DFT results

Compound  Symmetry  System  Method  Remark  Result
BSG (Si30B8O72, B:Si = 4:15)  -  one Ar atom, site of lowest insertion energy in one supercell, nearest atom of the unperturbed glass 3.22 Å from its center, tightest contact Ar–O 3.27 Å  PBE0-D3(BJ) on r²SCAN+rVV10 geometries  not checked against measurements; the glass is a bond-switching model  solution energy (relative to the free gas, negative if bound) -0.23 eV
the reaction Ti(CH3)Cl3* + SiI3* → Ti(CH3)Cl2* + SiClI3* on Si-terminated C54-TiSi2(111)  -  -  harmonic transition-state theory on RPBE//rev-vdW-DF2  a pose that displaces a surface atom is lower; close to its periodic image, so may depend on the cell's size; further bonds break past the saddle  log10 of the backward rate constant in site⁻¹ s⁻¹ at 300 °C and unit coverages 12.3
antipolar orthorhombic (Pbca) Hf0.5Zr0.5O2 doped with 6.25 cat.% Pb, charge-compensated by oxygen vacancies on 3.12% of the O sites  -  stress-free, Hf15Zr15Pb2O62 SQS supercell, one configuration  LDA  not checked against measurements  energy relative to the polar orthorhombic Pca2_1 phase -17.0 meV per formula unit
gaseous Zr(C16H22Si)Cl2 (C16H22Si has SMILES CC(C)(C)c1c[cH-]c([Si](C)(C)c2ccc[cH-]2)c1)  -  from the crystal with space group P21/c, 4 formula units per primitive cell, an ordered model of a disordered crystal  rev-vdW-DF2  -  dipole moment 4.47 D; mean distance between bonded zirconium and chlorine atoms 2.425 Å; mean distance between bonded zirconium and carbon atoms 2.540 Å
gas-phase dissociative electron attachment e⁻ + GaH3(NMe3) → GaH2(NMe3)⁻ + H  -  -  PBE0-D3(BJ)//ωB97X-D3(BJ)  not checked against measurements  thermodynamic energy threshold E_thr at 0 K 2.94 eV
copper dialuminide  I4/mcm, no. 140  freestanding 3.96-nm-thick (110)-oriented thin film, 37 atomic planes, both surfaces truncated at the Al plane 1.35 Å above the next Al plane, current in the [001] direction at 300 K  RPBE on rescaled r²SCAN geometries  not checked against measurements  Sharvin conductance per width GSh/W at a Fermi-level offset of -0.2 eV 42.7 G₀/nm; Sharvin conductance per width GSh/W at a Fermi-level offset of -0.1 eV 43.6 G₀/nm; Sharvin conductance per width GSh/W at a Fermi-level offset of +0.1 eV 45.2 G₀/nm; Sharvin conductance per width GSh/W at a Fermi-level offset of +0.2 eV 44.7 G₀/nm
gas-phase dissociation MoMe(CO)⁻ → Mo(CO) + CH3⁻  -  -  ωB97M-V//ωB97X-D3(BJ)  not checked against measurements; a ground state's spin is unsure  dissociation energy (T = 0 K) 3.47 eV
AlN(10-10) with coadsorbed NH2 and H, one on each first-layer Al and N atom, respectively  -  surface N atom (bonded to 3 Al, and to Al of the adsorbate; 1.6 Å below the adsorbate-free surface's top heavy atom) beside the adsorbed product of the step N-H* + N-AlMe2* → (N)2AlMe* + CH4 (earlier: AlMe3 monomer binds at N-H and loses Me as CH4), adsorbate coverage of 1.08 per nm²  HSE06 ΔSCF on r²SCAN+rVV10 geometries  its lab check passed, but had no case like this; the product may have lower forms  N 1s core-electron binding energy (CEBE) from the adsorbate-free substrate's vacuum level on a scale anchored to one measured line 401.06 eV; N 1s binding energy shift relative to the substrate peak 0.12 eV